Computed values

Within rev-vdW-DF2//r²SCAN+rVV10, the vacancy left by removing a top Al atom (originally bonded to 4 F and 2 O) and 3 F on a-AlOF (in a rebuilt form of the surface, 1.39 nm² cell) (remark: not checked against measurements; one site of one small amorphous model) is found to have a change in energy once the other metal atoms can change sites of -0.59 eV.